DFT results

## Sr3TiGeO7 (space group I4mm, no. 107)
DFT-PBEsol results
static dielectric constant: 43.9